| Compound | Space group | Case | Method | Lowest optical phonon at the zone centre (negative if imaginary) [cm⁻¹] |
|---|---|---|---|---|
| Ni3Mn | Pm-3m | on the lattice of Be3Mn | PET-OMat-S (machine-learned potential) | 321.1 |